HfBr3 adsorbed on Si-terminated HfSi(210) (axes b < c < a) | optB88-vdW//rev-vdW-DF2 (remark: the same calculation in rev-vdW-DF2 missed its lab check on binding energies) | harmonic Gibbs free energy of adsorption at 10 Pa and 200 °C -2.55 eV | harmonic Gibbs free energy of adsorption at 10 Pa and 300 °C -2.27 eV | harmonic Gibbs free energy of adsorption at 10 Pa and 400 °C -1.99 eV
HN(CH3)2/Mo(111) | optB88-vdW//rev-vdW-DF2 (remark: the same calculation in rev-vdW-DF2 missed its lab check on binding energies) | harmonic Gibbs free energy of adsorption at 10 Pa and 200 °C -0.13 eV | harmonic Gibbs free energy of adsorption at 10 Pa and 300 °C 0.11 eV | harmonic Gibbs free energy of adsorption at 10 Pa and 400 °C 0.34 eV
AlHCl2 adsorbate on the Al/Ni-terminated NiAl(110) facet | RPBE//rev-vdW-DF2 (remark: the same calculation in rev-vdW-DF2 missed its lab check on binding energies) | harmonic Gibbs free energy of adsorption at 10 Pa and 200 °C 0.10 eV | harmonic Gibbs free energy of adsorption at 10 Pa and 300 °C 0.35 eV | harmonic Gibbs free energy of adsorption at 10 Pa and 400 °C 0.60 eV
Al(CH3)Br2 adsorbate on the Al/Sc-terminated Al3Sc(111) facet | rev-vdW-DF2 (remark: this method missed its lab check on binding energies; some starts fell apart, so it may be short-lived) | harmonic Gibbs free energy of adsorption at 10 Pa and 200 °C -0.61 eV | harmonic Gibbs free energy of adsorption at 10 Pa and 300 °C -0.36 eV | harmonic Gibbs free energy of adsorption at 10 Pa and 400 °C -0.10 eV